According to SevenNet-0 (machine-learned potential), a neutral Sc vacancy (next to 7 Ag, 1 Cu and 6 Sc) in Sc6Ag5Cu (Immm) (24-atom cell, from the pure elements) has an E_form of 1.07 eV.

According to rev-vdW-DF2, the (11-20) surface of Nb2CSi (P63/mmc) (8.0 Å film) has a N(E) within ~0.2 eV of EF of 0.499 states/eV per atom.